Simulation summary

* calcium palladium oxide (CaPdO3) (No. 63), neutral Ca vacancy (VCa), cell size N_atoms = 30: WC net spin magnetic moment per cell 2 μ_B, highest spin magnetic moment among all atomic sites 0.296 μ_B
* sodium beryllium phosphide (NaBeP) (No. 194), (11-20) surface plane, film thickness 7.3 Å: SOGGA ionization potential 4.7 eV
* aluminum molybdenum oxide (Al2MoO6) (No. 136), (001) surface plane, film thickness 17.1 Å: WC (remark: doubtful: it includes the strain energy of another functional's geometry) surface energy 1.6 J m-2
* TaPd2 intermetallic (No. 71), (100) surface plane, film thickness 7.1 Å: mBEEF (remark: doubtful: it includes the strain energy of another functional's geometry) surface energy 2.2 J m-2
* hafnium chromium silicide (Hf2Cr3Si) (No. 194), Y on the Hf site (YHf), 8.33% Y doping: r²SCAN lattice parameter along the a axis 4.968 Å, length of lattice vector c 8.283 Å, mean distance between the dopant and its 16 nearest neighbours 2.996 Å, volume change per atom 0.994 %
* LaAuO (P4/nmm), (101) surface, 14.1 Å film: LDA (remark: doubtful: it includes the strain energy of another functional's geometry) surface energy 0.8 J m-2
* Pt2Se3Te (No. 10), neutral Te vacancy (VTe), 24-atom supercell, elemental reference states: PET-OMat-S (machine-learned potential) (remark: doubtful: it includes the strain energy of another functional's geometry) E_form 1.6 eV
* Mg6Y2Zr intermetallic (No. 191): WC (remark: without LO-TO splitting) highest-frequency Γ mode without LO–TO splitting 302 1/cm